DFT results

## rhombohedral VPbO2 in #166, +1% strain applied along the [1-100] axis
HSE results
mean atomic volume: 14 Å³/atom

## HfZrTiN2 in R3m
HSEsol results
mean atomic volume: 13 Å³/atom